CuAuWTe4 (space group P-42c) / r2SCAN / magnetization M 0.00 μB/atom
La2Zn5Si3 (space group P4mm) / PBEsol / magnetization M 0.00 μB/atom
Zn3InPTe3 (space group R3m, rhombohedral) / r2SCAN / magnetization M 0.00 μB/atom
PbMg2O4 (space group Imma, orthorhombic) / r2SCAN / magnetization M 0.00 μB/atom
Li2SmScFe2H12 (space group I-42d) / r2SCAN (remark: 4f moments left out) / magnetization M 0.00 μB/atom
BiInSe2 (space group P6_3/mmc, hexagonal) / r2SCAN+rVV10 / magnetization M 0.00 μB/atom
ZnBeO2 (space group I-42d, tetragonal) / r2SCAN / magnetization M 0.00 μB/atom
trigonal Bi2Ge2Te5 / rev-vdW-DF2 / magnetization M 0.00 μB/atom